At the r²SCAN level, Ca2RuIrGe2 [Ibam] shows a states at the Fermi level of 0.54 per eV per atom.
According to r²SCAN, Zr5Pd3 [Pmmm] has a states at the Fermi level of 0.77 per eV per atom.